Computed values

Task: estimate the DFT-PBEsol result for Ag_Fe in D019 GaFe3 (5.56% Ag).
Answer: near-Fermi-level density of states (DOS, window half-width ≈ 0.4 eV) 0.772 states/eV per atom, spin polarisation near the Fermi level -19.09 %, net spin magnetization integrated over the cell 36.74 Bohr magnetons and maximum local spin moment 2.295 Bohr magnetons

Q: What does r²SCAN+rVV10+SOC give for Zr3ScN (Pm-3m)?
A: The near-Fermi-level density of states (DOS, window half-width ≈ 0.4 eV) is 0.863 states/eV per atom.

Task: estimate the DFT-PBEsol result for Ga3PtRu2 (P4/mmm).
Answer: near-Fermi-level density of states (DOS, window half-width ≈ 0.4 eV) 0.502 states/eV per atom

Q: What does r²SCAN+SOC give for Hf_Zr (site 1 of 2) in Ti2WZr2C5 (R3m) (1 in 8)?
A: The near-Fermi-level density of states (DOS, window half-width ≈ 0.4 eV) is 0.235 states/eV per atom.

Task: estimate the DFT-HSE06 result for neutral V_Nb in Nb2TiSb (P42/mmc) (32-atom cell).
Answer: near-Fermi-level density of states (DOS, window half-width ≈ 0.4 eV) 0.748 states/eV per atom

Q: What does MVS give for neutral Mo_i in Sn3MoS4Te4 (Cm) (24-atom cell)?
A: The near-Fermi-level density of states (DOS, window half-width ≈ 0.4 eV) is 0.312 states/eV per atom.

Q: What does rVV10 give for TaHfSSe3 (P3m1)?
A: The near-Fermi-level density of states (DOS, window half-width ≈ 0.4 eV) is 0.389 states/eV per atom.

Task: estimate the DFT-PBEsol result for Mo_Nb in CuNb2C MAX phase (1 in 16).
Answer: near-Fermi-level density of states (DOS, window half-width ≈ 0.4 eV) 0.650 states/eV per atom